formula, symmetry, system, theory, remark, result
Ni5Ge, C2/m, +1% biaxial strain in the (100) plane, PET-OMat-S (machine-learned potential), -, strain energy Es 2.206 meV/atom; average in-plane stress (tensile positive) 3.135 GPa
YNi2B2, Fddd, -1% uniaxial strain along [001], PET-MAD-S 1.6 (machine-learned potential), doubtful: it relaxed to a cell whose proportions differ from the given one's by over 8%, strain energy Es 0.034 meV/atom; applied uniaxial stress (σ > 0 for tension) -0.141 GPa
LuAu2, P6/mmm, +3.6% uniaxial strain along [0001], PET-OMat-S (machine-learned potential), -, strain energy Es 7.113 meV/atom; applied uniaxial stress (σ > 0 for tension) 2.960 GPa
ordered Sb2S0.5Se0.5Te2, -, "2D form, +1% uniaxial strain along a shortest lattice vector", CHGNet 0.3.0 (machine-learned potential), -, strain energy Es 0.097 meV/atom; uniaxial stress (tension positive) 0.103 N/m
SrTiV2O8, P-3m1, +3.6% biaxial strain in the (11-20) plane, PET-OMat-S (machine-learned potential), -, strain energy Es 13.28 meV/atom; average in-plane stress (tensile positive) 3.770 GPa
TiP-type HfAs, -, +3% biaxial strain in the (0001) plane, PET-OMat-S (machine-learned potential), -, strain energy Es 17.00 meV/atom; average in-plane stress (tensile positive) 4.478 GPa
FeB4, Pnnm, +1.5% biaxial strain in the (001) plane, PET-OMat-S (machine-learned potential), -, strain energy Es 5.779 meV/atom; average in-plane stress (tensile positive) 8.259 GPa
chalcopyrite CdSnP2, I-42d, -3% biaxial strain in the (001) plane, GGA-PBEsol, -, strain energy Es 13.97 meV/atom; average in-plane stress (tensile positive) -2.718 GPa